First-principles data

When the reaction CH3* + H* → CH4(g) (recombinative desorption) at neighbouring atoms of two dimers in one row (Si-CH3 and Si-H) on otherwise H-terminated Si(001)-(2×1) (2.36 nm² surface cell) is calculated with r2SCAN+rVV10, the ZPE correction to the barrier is -0.12 eV.
We ran r2SCAN+rVV10 on the etch step (*O)SiF3 + MeOH(g) → *OH + SiF3(OCH3)(g) (MeOH breaking the last Si-O back bond; once the site has reacted with 1 HF) on α-quartz SiO2(0001) with a silanol number of 9.7 OH/nm² (all geminal) (1.44 nm² surface cell) and found that its ΔE_ZPE, adsorbed reactant to TS is -0.14 eV, its zero-point energy correction to the TS energy with respect to the isolated reactants is -0.04 eV, its ZPE(adsorbed reactant state) − ZPE(separated reactants) is 0.1 eV and its zero-point energy correction to the reaction energy from separated reactants to separated products is 0.01 eV.